Calculated properties

- wurtzite AlN in P63mc, Y on Al's site next to interstitial N, charge 0, spin 1/2, about Cs symmetry, nucleus: Al with 4 N at 1.90 to 1.92 Å, 2.96 Å from the atom with the most spin: HSE (remark: the isotropic part lacks core polarization) principal ²⁷Al hyperfine value (smallest in size) -1.61 MHz, principal ²⁷Al hyperfine value (middle in size) -2.59 MHz, principal ²⁷Al hyperfine value (largest in size) -3.29 MHz